Computed values

A surface Mo atom (bonded to 2 O and 10 Mo, and to Zn of the adsorbate; 1.1 Å below the adsorbate-free surface's top heavy atom) beside intact adsorbed ZnEt2 on Mo(110) slab with a p(2×1) array of O adatoms in threefold-coordinated hollows (½ monolayer) (coverage 0.89 per nm²) was studied in RPBE ΔSCF on r2SCAN+rVV10 geometries (remark: its lab check passed, but had no case like this; at best metastable, as a reacted form is lower), where its Mo 3d5/2 binding energy (referenced to the Fermi level, calibrated to one measured line) equals 228.19 eV and its Mo 3d5/2 binding energy shift relative to the substrate peak equals 0.30 eV.